Computed values

- clean (0001) surface of cobalt, surface Co atom (bonded to 9 Co, and to O and C of the adsorbate; 0.1 Å above the adsorbate-free surface's top heavy atom; one of 3 alike) beside intact adsorbed W(CO)6, θ = 1.19 nm⁻²: RPBE ΔSCF on r2SCAN+rVV10 geometries (remark: its lab check passed, but had no case like this; at best metastable, as a reacted form is lower; about the mean of a spin-split line) Co 2p3/2 chemical shift referenced to the substrate's own Co 2p3/2 line -0.19 eV
- single Mn atom adsorbed on clean ZrN(100): transition-state theory on rev-vdW-DF2 with r2SCAN+rVV10's prefactor (remark: the same calculation in r2SCAN+rVV10 missed its lab check on barriers; the program warned about an electronic state) surface-diffusion hop rate per path, lowest-barrier direction, 25 °C 390 s⁻¹, surface-diffusion hop rate per path, lowest-barrier direction, 100 °C 41000 s⁻¹, surface-diffusion hop rate per path, lowest-barrier direction, 250 °C 8.3e+06 s⁻¹, surface-diffusion hop rate per path, lowest-barrier direction, 400 °C 1.6e+08 s⁻¹
- gallium nitride, Pd_Ga defect, charge +1, spin 1, about C3v symmetry, nucleus: Ga with 4 N at 1.93 to 1.94 Å, 3.24 Å from the atom with the most spin, mean of 6 alike: PBEsol on HSE06 geometries (remark: the isotropic part lacks core polarization) ⁶⁹Ga isotropic hyperfine coupling -5.32 MHz, dipolar hyperfine coupling T(⁶⁹Ga) (A∥ = A_iso + 2T) 1.63 MHz
- hafnon (hafnium silicate), H_i-B_Si associate, charge -1, spin 1/2, about C1 symmetry, nucleus: Si with 4 O at 1.65 to 1.69 Å, 2.49 Å from the atom with the most spin: PBEsol on HSE06 geometries (remark: this charge is never the stable one; the isotropic part lacks core polarization) ²⁹Si isotropic hyperfine coupling constant -113 MHz, axial component b of the ²⁹Si hyperfine tensor (A∥ = a + 2b) -14.4 MHz
- SiMe2(NMe2)2 adsorbed on fluorinated bixbyite Y2O3(111), with 3.1 bridging F per nm², undissociated, 0.52 molecules/nm²: HSE06-D3//r2SCAN+rVV10 (remark: not checked against measurements) E_slab+ads − E_slab − E_ads,free -1.50 eV
- gaseous GeMe3Cl, name: chlorotrimethylgermane: binary-encounter-Bethe (BEB) theory on G0W0 levels//ωB97X-D3(BJ) (remark: not checked against measurements) total cross section for ionization by electron impact at 12 eV 0.388 Å², total cross section for ionization by electron impact at 15 eV 2.21 Å², total cross section for ionization by electron impact at 20 eV 6.34 Å², total cross section for ionization by electron impact at 30 eV 11.9 Å², total cross section for ionization by electron impact at 50 eV 16.1 Å², total cross section for ionization by electron impact at 70 eV 16.7 Å²
- clean (0001) surface of titanium, Cl atom (in Cl4Mo; bonded to Mo, and to 3 Ti of the surface; one of 3 alike) of the adsorbed product of the step MoCl5 → MoCl4* + Cl*, θ = 0.84 nm⁻²: PBEsol ΔSCF on r2SCAN+rVV10 geometries (remark: its lab check passed, but had no case like this; the product may have lower forms) EB(Cl 2p3/2) (EF = 0, calibrated to one experimental line) 200.04 eV
- bare Si0.5Ge0.5(100), with buckled dimers (p(2×2)), surface Si atom (bonded to Si and 2 Ge, and to S of the adsorbate; 0.7 Å below the adsorbate-free surface's top heavy atom) beside intact adsorbed H2S, coverage 0.82 per nm²: r2SCAN+rVV10 (remark: one random arrangement of the alloy; at best metastable, as a reacted form is lower) Si-Si bond distance 2.34 angstrom, minimum bond distance r_min(Si–Ge) 2.40 angstrom, largest bonded Si–Ge distance 2.51 angstrom, bond length between surface Si and adsorbate S 2.37 angstrom
- layered hexagonal (held flat) ZnO with Na on 8.33% of the cation sites and Ga on 8.33% of the cation sites, stress-free, one quasi-random Zn40Na4Ga4O48 cell: LDA (remark: not checked against measurements) cell length a 3.403 angstrom, unit-cell dimension along the c axis 4.376 angstrom
- CH3CH2CH3* → CH3CHCH3* + H* on Al/Cu-terminated θ-CuAl2(101): harmonic transition-state theory on RPBE//rev-vdW-DF2 log10 of the backward rate constant in site⁻¹ s⁻¹ at 300 °C and unit coverages 2.3, log10 of the reaction probability per incident gas molecule at 300 °C -18.4
- 2H-MoSe2 (P63/mmc) with Cl on 1% of the Se sites (3.2×10²⁰ cm⁻³), bulk layered crystal, periodic array of neutral dopants, at the undoped r2SCAN+rVV10 lattice, site symmetry 3m, no spin-orbit coupling: r2SCAN on r2SCAN+rVV10 geometries (remark: not checked against measurements; another form is close in energy, and other methods may prefer it) total magnetization per dopant atom 0.36 μB, local magnetic moment of Cl 0.01 μB, magnetic moment on the atoms neighboring Cl 0.28 μB
- reaction of SiHCl(NH2)2 with NH3 to form SiH(NH2)3 and HCl in the gas phase: PW6B95-D3(BJ)//ωB97X-D3(BJ) (remark: the same calculation in ωB97M-V missed its lab check on activation energies) enthalpy of the singlet transition state for step 2 of 2 relative to the separated reactants at 298 K 11.4 kJ/mol
- V_O with H and F added, near the amorphous SiO2/amorphous InGaZnO4 interface, 2.2 Å into the a-InGaZnO4 from interface 1: HISS (remark: one site in one model; not checked against measurements) E_bind (positive = bound) referenced to single H and F atoms in vacuum, EF = EC of a-InGaZnO4 7.30 eV
- wet-chemical scission of the organosilicate low-k model compound Si(CH3)(OH)2–OSi(OH)3 at its Si–O bond by HF combined with HCl in aqueous medium, 1 M pre-complexed etchant, +3 explicit H2O, associative route: ωB97M-V/C-PCM//B3LYP-D4 (remark: this method missed its lab check) Gibbs free energy of association of the separated reactants into the reactant complex at 25 °C 9.4 kJ/mol, first transition-state Gibbs energy referenced to infinitely separated reactants (silicon–fluorine bond formation and 2 hydrogen transfers, 25 °C) 41.0 kJ/mol, Gibbs free energy of the first intermediate (adduct) relative to the separated reactants at 25 °C 30.9 kJ/mol, Gibbs free energy change from the isolated reactants to the second transition state (hydrogen transfer) at 25 °C 42.8 kJ/mol, ΔG(separated reactants → adduct Int2) at 25 °C 32.3 kJ/mol, ΔG of the product complex vs. separated reactants (25 °C) -2.4 kJ/mol
- indium gallium oxide (amorphous, 1 In per 5 Ga), O atom (bonded to 1 In and 3 Ga at 1.92 to 2.17 Å), non-defective cell, melt-quench realization 7: LAK on r2SCAN geometries (remark: such values missed their lab check; a learned potential made the glass) ¹⁷O NMR quadrupolar coupling parameter C_Q 3.05 MHz
- 2H-tungsten disulfide in No. 194, H_i-Mo_W associate, 2H polytype, at the measured lattice, charge +1, Cs symmetry, local vibrational mode: the highest of 5: r2SCAN H→D isotope shift of the defect's harmonic vibrational frequency -463.0 1/cm, harmonic isotopic frequency ratio ω_H/ωD (D substituted for the H atom of the defect) 1.411
- Ni72Al18O10 as a non-crystalline solid, melt-quenched, ferromagnetic initial moments: LDA on PBEsol geometries (remark: its elements have begun to separate, so it may depend on the cell's size; a learned potential made the glass) average atomic moment magnitude 0.17 μB, largest per-atom magnetic moment in magnitude 0.52 μB
- alpha-aluminum oxide, Si_Al-Si_Al associate, charge +1, spin 1/2, about C1 symmetry, nucleus: O with 1 Si at 1.70 Å and 2 Al at 1.85 to 1.96 Å, 2.45 Å from the atom with the most spin: PBEsol on HSE06 geometries (remark: this charge is never the stable one) ¹⁷O A_iso -111 MHz, ¹⁷O dipolar hyperfine coupling T (A∥ = a_iso + 2T) -9.29 MHz, local spin population from Voronoi analysis 0.083 electrons
- hexagonal lanthana, C_La defect, net magnetization 1 μB (q = -4), 0 μB (q = -5): HISS (remark: the same atoms are lower as another defect; an unsure charge correction; such barriers missed their lab check, and real ones can be far lower) classical electron capture barrier at charge -4 from the configuration coordinate diagram 0.02 eV, Marcus barrier for electron capture in charge state -4 0.01 eV
- reaction SiH2Cl2* → SiH2Cl* + Cl* on Si-terminated PtSi(011) (axes b < a < c) precovered with 3.8 CH3 per nm², 1.58 nm² surface supercell: rev-vdW-DF2 breaking Cl-Si bond distance at the TS 2.37 angstrom, modulus of the imaginary harmonic frequency of the transition structure on a rigid slab 166 1/cm, net Bader charge of the adsorbate at the transition state -0.26 e, zero-point energy correction to the forward activation energy -0.06 eV
- the reaction N(CH3)2* → CH3NCH2* + H* on Si-terminated NbSi2(10-12) precovered with 13.7 Si per nm², 1.53 nm² cell: rev-vdW-DF2 (remark: this method missed its lab check on clean surfaces' barriers; the layer has a lower arrangement that the search missed; the surface itself rearranges) ΔETS relative to the clean surface (gas-phase reference for both) 0.16 eV
- Ga_Mo substitutional defect in amorphous MoN, averaged over sites: PBEsol on r2SCAN geometries (remark: not checked against measurements; a learned potential made the glass) energy of substitution with Ga and Mo chemical potentials taken from the bulk elements 1.50 eV
- HfO2/SiO2 on Si(001), O atom (bonded to 2 Si at 1.61 to 1.65 Å with an angle of 135°; 2.6 Å from the defect's centre; 0.6 Å into the Si from the Si/SiO2 interface at the channel's upper face) at interstitial O (charge 0; 1.4 Å into the amorphous SiO2 from the Si/SiO2 interface at the channel's upper face) in a stack: HSE06 (remark: one small model of the interface; atoms move off their sites) ground-state IAO charge of O -0.90 e
- transition state for the insertion reaction NiCl2 + SiHCl → Ni(SiHCl2)Cl in the gas phase, singlet pathway: ωB97X-D3(BJ) (remark: spin-contaminated) unsigned imaginary frequency νi 74 1/cm, length of the additional Ni-H bond between the two reactants 1.63 angstrom, Ni–H Mayer BO (additional inter-reactant bond) 0.32, Hirshfeld fragment charge (first reactant) -0.25 e, magnitude of the net spin population on the first reactant's atoms 0.79